Calculated properties

m-zirconium(IV) oxide, silicon-nitrogen pair (Si_Zr–N_O), charge +2, spin 1/2, on the O site with 3 Zr at a mean 2.09 Å, about C1 symmetry, nucleus: Zr with 6 O at 2.05 to 2.28 Å and 1 N at 2.24 Å, 2.24 Å from the atom with the most spin by HSE06 (remark: the isotropic part lacks core polarization) => Zr-91 spin-dipolar hyperfine constant A_dip (A∥ = A_iso + 2A_dip) 0.61 MHz